DFT results

We ran transition-state theory on rev-vdW-DF2//r2SCAN+rVV10 (no better than guessing on published processes) on the initial uptake of bis(ethylcyclopentadienyl)ruthenium with no inhibitor on pristine Ir(111) against a methylated amorphous SiO₂ model of SiOCH bearing 2.8 Si-CH₃ and 1.4 OH groups per nm² (partial pressure of the precursor: 10 Pa) (remark: this method missed its lab check on sticking probabilities; first steps on ideal surfaces, not a film's selectivity; one patch of a glass that a learned potential made; the slab may have a lower form; this approach missed its lab check on selectivity; uptake on Ir(111) may be too high; uptake on SiOCH may be too high) and found that its log10 of the ratio of the uptake rate on Ir(111) to that on SiOCH at 250 °C is 17.8 and its log10 of the ratio of the uptake rate on Ir(111) to that on SiOCH at 350 °C is 15.0.